DFT results

Formula  Space group  Functional  Result
PbVBr₄  C2/m  r2SCAN+U+rVV10 shifted to the HSE06 gap  long-wavelength index of refraction 2.11; electronic contribution to the dielectric constant 4.44; optical constant n at 589 nm 2.19; birefringence in the long-wavelength limit 0.147; birefringence at 589 nm 0.169; V-number 19
Rb₂PbW₃O₁₂  R3̄m  r2SCAN shifted to the HSE06 gap  long-wavelength index of refraction 2.16; electronic contribution to the dielectric constant 4.65; optical constant n at 589 nm 2.26; birefringence in the long-wavelength limit 0.043; birefringence at 589 nm 0.041; V-number 15
CaSn₄Te₅  I4/mmm  r2SCAN shifted to the HSE06 gap with spin–orbit coupling  long-wavelength index of refraction 6.09; electronic contribution to the dielectric constant 37.1; optical constant n at 589 nm 3.62; birefringence in the long-wavelength limit 1.142; birefringence at 589 nm 1.871; direct-transition absorption onset at α = 1 × 10⁴ cm⁻¹ 0.36 eV
Sr₂La₂CoFeO₈  Pm  r2SCAN+U shifted to the HSE06 gap  long-wavelength index of refraction 2.36; electronic contribution to the dielectric constant 5.56; optical constant n at 589 nm 2.47; birefringence in the long-wavelength limit 0.376; birefringence at 589 nm 0.493; direct-transition absorption onset at α = 1 × 10⁴ cm⁻¹ 1.74 eV
Ba₂SrPbSe₄  P2/m  r2SCAN shifted to the HSE06 gap with spin–orbit coupling  long-wavelength index of refraction 2.51; electronic contribution to the dielectric constant 6.30; optical constant n at 589 nm 2.78; birefringence in the long-wavelength limit 0.044; birefringence at 589 nm 0.094; direct-transition absorption onset at α = 1 × 10⁴ cm⁻¹ 2.56 eV
C₁₄H₁₇BrCl₂N₂S  P1̄  r2SCAN+rVV10 shifted to the HSE06 gap  long-wavelength index of refraction 1.76; electronic contribution to the dielectric constant 3.09; optical constant n at 589 nm 1.80; birefringence in the long-wavelength limit 0.184; birefringence at 589 nm 0.202; V-number 26
Ag₃Sc₃HfSe₈  R3̄m  r2SCAN shifted to the HSE06 gap  long-wavelength index of refraction 2.88; electronic contribution to the dielectric constant 8.27; optical constant n at 589 nm 3.33; birefringence in the long-wavelength limit 0.156; birefringence at 589 nm 0.338; direct-transition absorption onset at α = 1 × 10⁴ cm⁻¹ 2.37 eV
BaZn₂(BO₃)₂  P2₁2₁2₁  r2SCAN shifted to the HSE06 gap  long-wavelength index of refraction 1.71; electronic contribution to the dielectric constant 2.93; optical constant n at 589 nm 1.73; birefringence in the long-wavelength limit 0.029; birefringence at 589 nm 0.031; V-number 57
Rb₃Nd(BO₃)₂  P3̄m1  r2SCAN shifted to the HSE06 gap  long-wavelength index of refraction 1.65; electronic contribution to the dielectric constant 2.73; optical constant n at 589 nm 1.67; birefringence in the long-wavelength limit 0.042; birefringence at 589 nm 0.045; V-number 53
CdI2-type manganese iodide  -  r2SCAN+U+rVV10 shifted to the HSE06 gap  long-wavelength index of refraction 2.18; electronic contribution to the dielectric constant 4.75; optical constant n at 589 nm 2.27; birefringence in the long-wavelength limit 0.052; birefringence at 589 nm 0.063; V-number 18
BeSn₂F₆  C2/c  r2SCAN+rVV10 shifted to the HSE06 gap  long-wavelength index of refraction 1.71; electronic contribution to the dielectric constant 2.91; optical constant n at 589 nm 1.74; birefringence in the long-wavelength limit 0.030; birefringence at 589 nm 0.036; V-number 28
Pr₂Cu₂O₂TeSe  P4mm  r2SCAN shifted to the HSE06 gap  long-wavelength index of refraction 2.69; electronic contribution to the dielectric constant 7.23; optical constant n at 589 nm 2.93; birefringence in the long-wavelength limit 0.097; birefringence at 589 nm 0.158; direct-transition absorption onset at α = 1 × 10⁴ cm⁻¹ 2.57 eV
RbPbSb  P6₃mc  r2SCAN+rVV10 shifted to the HSE06 gap  long-wavelength index of refraction 3.44; electronic contribution to the dielectric constant 11.8; optical constant n at 589 nm 3.84; birefringence in the long-wavelength limit 0.576; birefringence at 589 nm 1.513; direct-transition absorption onset at α = 1 × 10⁴ cm⁻¹ 0.82 eV
KBePaS₄  P2₁/m  r2SCAN shifted to the HSE06 gap  long-wavelength index of refraction 2.54; electronic contribution to the dielectric constant 6.46; optical constant n at 589 nm 3.11; birefringence in the long-wavelength limit 0.274; birefringence at 589 nm 1.080; direct-transition absorption onset at α = 1 × 10⁴ cm⁻¹ 1.93 eV
Sc2OSe2  Ibam  r2SCAN shifted to the HSE06 gap  long-wavelength index of refraction 2.90; electronic contribution to the dielectric constant 8.42; optical constant n at 589 nm 3.34; birefringence in the long-wavelength limit 0.341; birefringence at 589 nm 0.662; direct-transition absorption onset at α = 1 × 10⁴ cm⁻¹ 1.89 eV
OsTe₂ (osmium ditelluride)  Pnnm  r2SCAN shifted to the HSE06 gap  long-wavelength index of refraction 3.85; electronic contribution to the dielectric constant 14.8; optical constant n at 589 nm 4.80; birefringence in the long-wavelength limit 0.335; birefringence at 589 nm 0.736; direct-transition absorption onset at α = 1 × 10⁴ cm⁻¹ 1.81 eV